Simulation summary

At the PET-OMat-S (machine-learned potential) level, W_Ge in tetragonal Hf₃Ge₂ (P4/mbm, #127) (1 of 12 replaced) shows a substitutional energy of 2.93 eV.